First-principles data

| formula | system | theory | remark | result |
|---|---|---|---|---|
| the gas-phase reaction Al(CH3CH(CH3)O)(N(CH3)2)2 → AlH(CH3CH(CH3)O)(N(CH3)2) + CH3NCH2 | - | ωB97M-V//PBE0-D3(BJ) in PySCF | not checked against measurements | ΔH_rxn at 298 K 165.4 kJ mol⁻¹ |
| amorphous InGaZnO4 cooled from the melt at 270 K/ps | O atom (neighbours Ga at 1.86 Å (which has 4 O), Zn at 2.05 Å (4 O), In at 2.18 Å (6 O), In at 2.36 Å (6 O); 2.58 Å from the defect) at an O vacancy (charge 0; the missing O was bonded to 1 In, 2 Ga and 1 Zn; nearest metals In at 1.2 Å, Ga at 1.7 Å, Ga at 2.3 Å, Zn at 2.6 Å and In at 3.6 Å) | LAK on r2SCAN geometries | such values missed their lab check; a learned potential made the glass | oxygen-17 quadrupolar coupling C_Q 1.79 MHz; quadrupolar asymmetry 0.59 |
| Ru(dmpd) adsorbed on Ru(0001) | dmpd: 2,4-dimethylpentadienyl | RPBE//rev-vdW-DF2 | the same calculation in rev-vdW-DF2 missed its lab check | formation energy referenced to solid Ru and gas-phase CH4 and H2 8.16 eV |
| amorphous In-Ga-Zn oxide (In:Ga:Zn = 2:3:1) | O atom (bonded to 3 Ga at 1.80 to 1.90 Å), defect-free, quenched sample 1 | HSE06 on r2SCAN geometries | such values missed their lab check; a learned potential made the glass | oxygen-17 quadrupolar coupling C_Q 5.38 MHz |